We ran HSE06 on V2AuCu (space group #99) (remark: doubtful: it includes the strain energy of another functional's geometry) and found that its formation energy is 0.0 eV/atom.
We ran LDA on Sc2SeS (space group P63/mmc) and found that its formation energy is -2.1 eV/atom.
When L21 TaCo2Al is calculated with WC, the formation energy is -0.5 eV/atom.
We ran PET-OMat-S (machine-learned potential) on NiCuIn4 (space group #123) and found that its formation energy is -0.1 eV/atom.
We ran SevenNet-0+D3(BJ) (machine-learned potential) on Ag2Al2SeS3 (space group C2) and found that its formation energy is -0.8 eV/atom.
We ran LAK on Li2MgCdSb2 (space group P-4m2) and found that its formation energy is -0.5 eV/atom.
We ran PBEsol on LiBaSb (space group #187) and found that its formation energy is -0.9 eV/atom.
When BaPtF (space group #166) is calculated with r2SCAN, the formation energy is -2.5 eV/atom.
We ran r2SCAN-L on Hf4GeC2P (space group #187) and found that its formation energy is -1.0 eV/atom.
When MgPtRhIn (space group #216) is calculated with LDA, the formation energy is -0.6 eV/atom.
We ran r2SCAN+SOC on LuIn2Te2S2 (space group #8) and found that its formation energy is -1.0 eV/atom.
When CsVCl6 (space group #148) is calculated with BEEF-vdW, the formation energy is -1.4 eV/atom.
When CsKNa2S2 (space group #99) is calculated with r2SCAN, the formation energy is -1.3 eV/atom.
We ran r2SCAN+D3(BJ)-ATM on Cd2SnO4 (space group Pbam) and found that its formation energy is -1.6 eV/atom.
When AlGeP (space group P3m1) is calculated with MS2, the formation energy is -0.5 eV/atom.
When AlPOSe3 (space group #1) is calculated with r2SCAN+D3(BJ), the formation energy is -1.0 eV/atom.
We ran RPA@r2SCAN on CuIn2 (space group #225) and found that its formation energy is 0.0 eV/atom.
We ran PBEsol on AlSc2In3N6 (space group #156) and found that its formation energy is -0.8 eV/atom.
When Hf2ZrTiS4Se4 (space group #1) is calculated with HSE06+D3(BJ), the formation energy is -1.6 eV/atom.
We ran PBEsol on LaScGa2 (space group #123) and found that its formation energy is -0.6 eV/atom.
When SrPb5Te6 (space group #12) is calculated with optPBE-vdW, the formation energy is -0.7 eV/atom.
We ran optB86b-vdW on CdMg2Se3 (space group #71) and found that its formation energy is -1.0 eV/atom.
We ran r2SCAN+D3(BJ) on BiOF (space group P3m1) and found that its formation energy is -1.7 eV/atom.
When KCuCdS2 (space group #67) is calculated with PBEsol, the formation energy is -0.7 eV/atom.
We ran HSE06 on Ga3AlAsSb3 (space group #25) and found that its formation energy is -0.3 eV/atom.
We ran HSE06 on SrCu2GaSn (space group #44) and found that its formation energy is -0.3 eV/atom.
We ran rSCAN on Sc2TiB6 (space group #191) (remark: doubtful: it includes the strain energy of another functional's geometry) and found that its formation energy is -1.0 eV/atom.
We ran LDA+SOC on TaZnAl2 (space group #119) and found that its formation energy is -0.2 eV/atom.
We ran HSE06 on InGa2AlSb4 (space group #121) and found that its formation energy is -0.2 eV/atom.
We ran SOGGA11 on AgIr2Sn2 (space group #164) and found that its formation energy is -0.1 eV/atom.
We ran HSE06 on Ir4P4TeSe3 (space group #146) and found that its formation energy is -0.8 eV/atom.
When CsGeSb (space group #156) is calculated with WC, the formation energy is -0.4 eV/atom.